First-principles data

BiScS3 (space group R3c, no. 161)
functional: r2SCAN
spontaneous polarisation: 64.9 μC/cm²
upper limit of the energy barrier to polarisation reversal: 147 meV/atom
polar well depth ΔE per atom (upper bound): 147 meV/atom
intrinsic coercive field E_c (upper bound): 26.5 MV/cm
E_nonpolar − E_polar: 147 meV/atom

LuGaO3 (space group P63cm, no. 185)
functional: r2SCAN
spontaneous polarisation: 7.9 μC/cm²
upper limit of the energy barrier to polarisation reversal: 4.0 meV/atom
polar well depth ΔE per atom (upper bound): 4.0 meV/atom
intrinsic coercive field E_c (upper bound): 10.5 MV/cm
E_nonpolar − E_polar: 4.0 meV/atom

Zn2TaN3 (space group Cmc21, no. 36)
functional: r2SCAN
spontaneous polarisation: 121 μC/cm²
upper limit of the energy barrier to polarisation reversal: 97.1 meV/atom
polar well depth ΔE per atom (upper bound): 97.1 meV/atom
intrinsic coercive field E_c (upper bound): 29.8 MV/cm
E_nonpolar − E_polar: 97.1 meV/atom

MgHgS2 (space group Pmc21)
functional: r2SCAN
spontaneous polarisation: 54.9 μC/cm²
upper limit of the energy barrier to polarisation reversal: 97.0 meV/atom
polar well depth ΔE per atom (upper bound): 97.0 meV/atom
intrinsic coercive field E_c (upper bound): 22.5 MV/cm
E_nonpolar − E_polar: 97.0 meV/atom

SrCu2(BO3)2 (space group I-42m)
functional: r2SCAN
spontaneous polarisation: 0.0 μC/cm²

KYGeS4 (space group P21)
functional: r2SCAN+rVV10
spontaneous polarisation: 11.3 μC/cm²
upper limit of the energy barrier to polarisation reversal: 11.0 meV/atom
polar well depth ΔE per atom (upper bound): 11.0 meV/atom
intrinsic coercive field E_c (upper bound): 9.7 MV/cm
E_nonpolar − E_polar: 11.0 meV/atom

Ba2YGaS5 (space group Cmc21, no. 36)
functional: r2SCAN+rVV10
spontaneous polarisation: 30.1 μC/cm²
upper limit of the energy barrier to polarisation reversal: 194 meV/atom
polar well depth ΔE per atom (upper bound): 185 meV/atom
intrinsic coercive field E_c (upper bound): 101 MV/cm
E_nonpolar − E_polar: 185 meV/atom

Rb2PbO3 (space group Cmc21)
functional: r2SCAN
spontaneous polarisation: 11.8 μC/cm²
upper limit of the energy barrier to polarisation reversal: 4.1 meV/atom
polar well depth ΔE per atom (upper bound): 4.1 meV/atom
intrinsic coercive field E_c (upper bound): 4.2 MV/cm
E_nonpolar − E_polar: 4.1 meV/atom

Ni2As2O7 (nickel diarsenate) (space group P1, no. 1)
functional: r2SCAN+U
spontaneous polarisation: 6.7 μC/cm²
upper limit of the energy barrier to polarisation reversal: 13.6 meV/atom
polar well depth ΔE per atom (upper bound): 8.4 meV/atom
intrinsic coercive field E_c (upper bound): 87.0 MV/cm
E_nonpolar − E_polar: 8.8 meV/atom

CdZnSe2 (space group P3m1, no. 156)
functional: r2SCAN+rVV10
spontaneous polarisation: 55.9 μC/cm²
upper limit of the energy barrier to polarisation reversal: 174 meV/atom
polar well depth ΔE per atom (upper bound): 174 meV/atom
intrinsic coercive field E_c (upper bound): 39.1 MV/cm
E_nonpolar − E_polar: 174 meV/atom

Ba5Bi2O9(O2) (space group C2)
functional: r2SCAN
spontaneous polarisation: 4.1 μC/cm²
upper limit of the energy barrier to polarisation reversal: 0.1 meV/atom
polar well depth ΔE per atom (upper bound): 0.1 meV/atom
E_nonpolar − E_polar: 0.1 meV/atom

BaZn2Si2O7 (space group Cmcm)
functional: r2SCAN
spontaneous polarisation: 0.0 μC/cm²